Computed values

PET-OMat-S (machine-learned potential) run on AlMnPd2 [I4/mmm, No. 139] (remark: not the ground state) finished: energy of formation = -0.60 eV per atom
PW91 run on C7Nb5Ta2 [C2/m, No. 12], C2/m ordering, 33% unlike pairs (remark: doubtful: it includes the strain energy of another functional's geometry) finished: energy of formation = -0.63 eV per atom
PBE run on CoFe [R-3m] (remark: doubtful: it includes the strain energy of another functional's geometry) finished: energy of formation = 0.09 eV per atom
PBE run on CoMn2Ni [Pmm2, No. 25] finished: energy of formation = 0.05 eV per atom